[r2SCAN] La2PdPt3Ge4 (P-4m2): second-order elastic constant C11 = 207 GPa, second-order elastic constant C12 = 72.8 GPa, second-order elastic constant C13 = 114 GPa, second-order elastic constant C33 = 187 GPa, second-order elastic constant C44 = 51.0 GPa, second-order elastic constant C66 = 27.3 GPa